{"formula": "1T-HfS2", "sg": "No. 164", "case": "neutral S self-interstitial, 27-atom supercell at -1% (0001) epitaxial strain", "measured": "undoped HfS2 (P-3m1): band gap = 2.0 eV (indirect)", "xc": "hybrid DFT (HSE06)", "computed largest energy gap near the Fermi level [eV]": 1.600, "computed ε(lowest unoccupied) − ε(highest occupied) [eV]": 1.600}
{"formula": "orthorhombic AlOCl", "sg": "No. 59", "xc": "r2SCAN+D3(BJ)", "computed largest energy gap near the Fermi level [eV]": 6.803, "computed ε(lowest unoccupied) − ε(highest occupied) [eV]": 6.803}
{"formula": "GeSi3O8", "sg": "C2/m", "xc": "LAK", "computed largest energy gap near the Fermi level [eV]": 5.348, "computed ε(lowest unoccupied) − ε(highest occupied) [eV]": 5.348}
{"formula": "rhombohedral Y2Sc2InN5", "sg": "No. 160", "case": "Si at the N position (site 3 of 5), 1 out of 15", "xc": "DFT-PBEsol", "remark": "doubtful: the moment doesn't fit the electron count, so bands are partly filled on this k-mesh", "computed largest energy gap near the Fermi level [eV]": 0.217, "computed ε(lowest unoccupied) − ε(highest occupied) [eV]": 0.000}
{"formula": "cubic CsKMnH6", "sg": "No. 216", "case": "Cr at the Mn position, 1 out of 4", "xc": "DFT-PBE", "computed largest energy gap near the Fermi level [eV]": 2.202, "computed ε(lowest unoccupied) − ε(highest occupied) [eV]": 0.000}
{"formula": "orthorhombic BaSrTi2O6", "sg": "No. 38", "case": "Zr at the Ti position, 1 out of 6", "measured": "Ba0.5Sr0.5TiO3 (alloy, Pm-3m): optical gap = 3.96 eV (film)", "xc": "DFT (r2SCAN)", "computed largest energy gap near the Fermi level [eV]": 2.554, "computed ε(lowest unoccupied) − ε(highest occupied) [eV]": 2.554}
{"formula": "monoclinic GeSiO4", "sg": "No. 4", "case": "neutral O vacancy (site 1 of 4), periodic cell with 24 atoms", "xc": "HSE06@PBE", "computed largest energy gap near the Fermi level [eV]": 6.030, "computed ε(lowest unoccupied) − ε(highest occupied) [eV]": 6.030}
{"formula": "orthorhombic Pb2HfTiO6", "sg": "No. 25", "xc": "hybrid DFT (HSE06)", "computed largest energy gap near the Fermi level [eV]": 3.657, "computed ε(lowest unoccupied) − ε(highest occupied) [eV]": 3.657}
{"formula": "cubic RbKTiCl6", "sg": "No. 216", "case": "vanadium at the Ti position, 1 out of 4", "xc": "HSE03", "remark": "doubtful", "computed largest energy gap near the Fermi level [eV]": 2.210}
{"formula": "monoclinic Na6SnWO8", "sg": "No. 3", "case": "neutral Na vacancy (site 2 of 6), periodic cell with 32 atoms", "xc": "DFT (r2SCAN)", "computed largest energy gap near the Fermi level [eV]": 3.069, "computed ε(lowest unoccupied) − ε(highest occupied) [eV]": 0.000}
{"formula": "tetragonal MgZnO2", "sg": "No. 115", "case": "neutral antisite Mg on the Zn sublattice, periodic cell with 64 atoms", "measured": "Mg0.5Zn0.5O (alloy): band gap = 4.5 eV (film)", "xc": "RPBE", "computed largest energy gap near the Fermi level [eV]": 2.198, "computed ε(lowest unoccupied) − ε(highest occupied) [eV]": 2.198}
{"formula": "BaHfS3", "sg": "Pm-3m", "case": "neutral Hf vacancy, 40-atom cell", "xc": "DFT-PBE", "computed largest energy gap near the Fermi level [eV]": 0.915, "computed ε(lowest unoccupied) − ε(highest occupied) [eV]": 0.000}